When a Ti_Hf center in monoclinic hafnium(IV) oxide (charge +1, spin 1/2, about C1 symmetry, nucleus: Hf with 7 O at 2.03 to 2.27 Å, 2.27 Å from the atom with the most spin) is calculated with PBEsol on HSE06 geometries (remark: hardly checked against measurements for such a metal; the isotropic part lacks core polarization), the isotropic hyperfine coupling constant of ¹⁷⁷Hf is -9.98 MHz and the axial part (A∥ − A_iso)/2 of the ¹⁷⁷Hf hyperfine tensor is -0.33 MHz.